First-principles data

amorphous mixed oxide of indium, gallium and zinc in the atomic proportions 3:1:1, O atom (neighbours Ga at 1.87 Å (which has 4 O), In at 2.09 Å (5 O), In at 2.16 Å (5 O)), defect-free quenched configuration #6, spectral broadening 1 eV, measured ZnO peak used as the energy calibration standard by r²SCAN with half a core hole (remark: such values missed their lab check; a learned potential made the glass) -> onset of the O K-edge absorption (where the cross-section reaches 0.25 Mb) 531.74 eV, centroid of the O K-edge absorption (over 528 to 548 eV) 538.79 eV, peak energy of the O K-edge absorption (1st of 4 peaks) 533.7 eV, peak energy of the O K-edge absorption (2nd of 4 peaks) 536.2 eV, peak energy of the O K-edge absorption (3rd of 4 peaks) 541.9 eV, peak energy of the O K-edge absorption (4th of 4 peaks) 545.0 eV
reaction SiH2Cl2* → SiH2Cl* + Cl* on Si-terminated IrSi(011) (axes b < a < c) precovered with 4.4 PF3 per nm², A = 1.57 nm² by rev-vdW-DF2 (remark: this method missed its lab check on clean surfaces' barriers) -> activation barrier from the adsorbed reactant 0.92 eV, reverse activation barrier from the separately adsorbed products 1.53 eV, energy of the transition state relative to the gas-phase reactant 0.61 eV
the reaction SiBr2I* → SiBr2* + I* on Mo/Si-terminated tetragonal MoSi2(110) by optB88-vdW//rev-vdW-DF2 (remark: the same calculation in rev-vdW-DF2 missed its lab check; further bonds break past the saddle) -> activation barrier from the adsorbed reactant 0.13 eV
amorphous mixed oxide of indium, gallium and zinc in the atomic proportions 1:1:2, Ga atom (bonded to 5 O; 3.56 Å from the defect) at interstitial H (charge -1; as H on metal; nearest metals Zn at 1.7 Å, Ga at 1.7 Å, Zn at 2.6 Å, Ga at 3.2 Å and In at 3.3 Å) by HSE06 on r²SCAN geometries (remark: such values missed their lab check; a learned potential made the glass; usually not the lowest form at this charge; includes a lasting rearrangement of the glass) -> quadrupole coupling C_Q of ⁷¹Ga -3.9 MHz
amorphous In-Ga-Zn oxide (In:Ga:Zn = 1:1:4), Zn atom (bonded to 4 O at 1.90 to 2.15 Å), defect-free, quenched sample 6 by HSE06 on r²SCAN geometries (remark: such values missed their lab check; a learned potential made the glass) -> quadrupole coupling C_Q of ⁶⁷Zn -31.5 MHz
Hf_i in amorphous Ti42Si8N50, initially placed in the largest voids and relaxed, averaged over sites by RPBE on r²SCAN geometries (remark: the same calculation in r2SCAN missed its lab check; a learned potential made the glass; some hops end in hardly any well; single hops understate the barrier to diffusion) -> barrier of the easiest single hop 1.70 eV, solution energy at the easiest hop's saddle (against bulk Hf) 0.44 eV
OsSi (Pm-3m), free-standing wire, 0.47 nm across and running along [100],, 4 atoms per unit cell, composition Os2Si2 by RPBE on rescaled r²SCAN geometries (remark: not checked against measurements; run without spin, though it may be magnetic) -> excess energy over the bulk crystal (0 K) 1.716 eV/atom, excess energy per nominal surface area (0 K) 2.49 J/m²
w-AlN, pair made of a titanium-for-aluminum substitution and a zinc-for-aluminum substitution (Ti_Al–Zn_Al), charge -1, spin 1/2, about Cs symmetry, nucleus: Al with 4 N at 1.87 to 1.91 Å, 3.19 Å from the atom with the most spin, mean of 2 alike by PBEsol on HSE06 geometries (remark: the isotropic part lacks core polarization) -> isotropic ²⁷Al hyperfine coupling a 11.6 MHz, axial ²⁷Al hyperfine coupling b (A∥ = a + 2b) 1.15 MHz
gaseous MnCp(CO)2(PF3), name: dicarbonyl(cyclopentadienyl)(trifluorophosphine)manganese by ωB97M-V//ωB97X-D3(BJ) -> Mn 3d share of the extra electron's orbital in the relaxed anion 59 %, C 2p share of the extra electron's orbital in the relaxed anion 19 %, P 3s share of the extra electron's orbital in the relaxed anion 8 %, root-mean-square radius of the extra electron's orbital in the relaxed anion 1.7 Å
reaction Co(acac)2* → Co(CH3C(O)CHC(CH2)O)(acac)* + H* on Co/Si-terminated CoSi(100) precovered with 1.9 acac per nm², 1.56 nm² cell, acac: acetylacetonate by RPBE//rev-vdW-DF2 (remark: it binds differently on the clean surface) -> energy of the transition state less that on the clean surface, both relative to the gas 2.25 eV
gaseous AlH2(NiPr2), name: (diisopropylamido)dihydridoaluminium by G0W0@ωB97X-D3(BJ)//ωB97X-D3(BJ) (remark: not checked against measurements) -> binding energy of occupied level 14 (counted from the highest, with levels of like energy grouped) 18.3 eV, binding energy of occupied level 15 (counted from the highest, with levels of like energy grouped) 19.8 eV, binding energy of occupied level 16 (counted from the highest, with levels of like energy grouped) 22.3 eV, binding energy of occupied level 17 (counted from the highest, with levels of like energy grouped) 23.1 eV, binding energy of occupied level 18 (counted from the highest, with levels of like energy grouped) 24.9 eV, binding energy of occupied level 19 (counted from the highest, with levels of like energy grouped) 27.4 eV
GaP (F-43m), Ni_Ga at the Ga core of the 90° Shockley partial dislocation, Burgers vector 1/6⟨112⟩, line along ⟨110⟩, glide plane (111), core structure: glide set, with the double-period reconstruction, one defect per 15.4 Å of line by DFT (r2SCAN) (remark: this method missed its lab check in Si) -> binding energy to the dislocation (positive if they attract, Fermi level at mid-gap, charge 0 at the core and -1 in the bulk) 0.52 eV, binding energy to the dislocation (positive if they attract, charge 0) 0.97 eV, binding energy to the dislocation (positive if they attract, charge -1) -0.25 eV
α-quartz SiO2(10-10) with 7.6 vicinal silanols per nm², etch step (*O)2SiF2 + HF(g) + NH3(g) → (*O)SiF3 + *OH + NH3(g) (HF breaking the Si-O back bond, with NH3 as the proton's relay; once the site has reacted with 1 HF), 1.31 nm² cell by HSE06-D3(BJ)//r²SCAN+rVV10 with a ωB97M-V cluster correction (remark: not checked against measurements; a proton is already shared or passed in the adsorbed state) -> co-adsorption energy of both molecules before reaction (negative if bound) -1.57 eV
SnSSe (Se-Sn-S upward) on PtSe2, AbC CaB stacked heterobilayer, atomic planes listed from the bottom, A/B/C for anions, layers strained to share one in-plane unit cell by HSE06-D3(BJ) on r²SCAN+rVV10 geometries (remark: not checked against measurements) -> electrostatic potential step (vacuum above minus below) -275.6 mV
substitutional copper (Cu_Ga) near the interface in an amorphous Al2O3-on-InGa3Zn2O8 stack, both layers amorphous, at a depth of 0.4 Å in amorphous InGa3Zn2O8 from interface 1, 4-fold coordinated by O by TASK (remark: one site in one model; not converged with the cell's size) -> effective correlation energy U (charge -1) 1.48 eV
clean Al(111), N atom (bonded to 2 C and Zr) of intact adsorbed ZrCp(NMe2)3, surface coverage 0.91 nm⁻² by RPBE ΔSCF on r²SCAN+rVV10 geometries (remark: not checked against measurements; partly dissociated, with a bond stretched by over 18%; the hole is probably overscreened in this small cell; a charge-transfer final state, so the main line may lie higher) -> core-level N 1s binding-energy shift (relative to N bonded to 2 C and Zr in gaseous ZrCp(NMe2)3, a mean over 3 such atoms, after adding the adsorbate-free surface's work function) -0.48 eV